[r2SCAN+rVV10] monoclinic Ni₈Si₂As [C2/m, no. 12]: E_f = -0.3 eV/atom
[r2SCAN] orthorhombic Re₃W₂Ti₃ [Immm, no. 71]: E_f = -0.4 eV/atom
[PBEsol] cubic Fe₄NbMg [F4̄3m, no. 216]: E_f = -0.1 eV/atom
[r2SCAN+U+rVV10] pyrochroite Mn(OH)2 [P-3m1]: E_f = -1.5 eV/atom [experiment: formation enthalpy = -695.4 kJ/mol, or -1.441 eV/atom (298 K, precipitate)]